DFT results

low-density a-InGaZnO<sub>4</sub> (ρ = 5.24 g/cm³), O atom (bonded to 2 In and 2 Zn; 3.37 Å from the defect) at interstitial H (charge +1; as a hydroxyl; nearest metals Zn at 2.5 Å, Zn at 2.6 Å, Zn at 2.6 Å, In at 2.7 Å and In at 3.2 Å)
functional: LAK on r2SCAN geometries
remark: such values missed their lab check; a learned potential made the glass; includes a lasting rearrangement of the glass
quadrupole coupling C_Q of ¹⁷O: -1.44 MHz